{"formula": "amorphous InGaZnO4", "case": "O atom (bonded to 3 In and 1 Ga; 2.68 Å from the defect) at an O vacancy holding one H (charge -1; as H on metal; the missing O was bonded to 1 In and 3 Ga; nearest metals Ga at 2.0 Å, Ga at 2.2 Å, Ga at 2.5 Å, In at 2.5 Å and In at 2.9 Å)", "xc": "LAK on r2SCAN geometries", "remark": "such values missed their lab check; a learned potential made the glass; metals trap two of the electrons, and in HSE06 such forms are almost never as stable as charge +1", "quadrupole coupling C_Q of ¹⁷O [MHz]": 2.12}